* monoclinic Sc₂GaAlO₆ (Cm), on the lattice of In2GaAlO6: DFT (PBEsol) mean NN distance 1.930 Å, Sc-site bond distance averaged over the first neighbor shell 2.101 Å
* monoclinic Na₅Fe₂Cr₅O₁₂ (C2): PBE+U volume 10.6 A^3/atom
* CaMg4Sc (R3m), on the lattice of CaMg4Nd: PBE+U DOS near EF (about ±0.4 eV) 1.014 states/eV per atom
* monoclinic MgCdZn₄O₆ (Cm), -2.4% uniaxial strain along [010], other dimensions held: mBJ hole effective mass (harmonic mean over directions) 1.162 m₀